First-principles data

Calculations on AgPS (Pnma) with r2SCAN+rVV10 yield a net magnetization of 0.00 Bohr magnetons per atom.

With revTPSS, we obtain for rock-salt YAs (Fm-3m) a density of 5.59 g/cc and a DOS(EF) of 0.11 per eV per atom. In experiments on it, the density is 5.59 g/cm³ (298 K).

With DFT (r2SCAN), we obtain for ZnY₄Se₃ (I4/mmm) an average volume per atom of 24.3 Å3/atom.

With r2SCAN's bands fitted to HSE06's (with spin-orbit coupling), we obtain for In₂CdGeN₄ (I4̄2m) a SOC-included HSE06 gap of the input bands of 1.18 eV.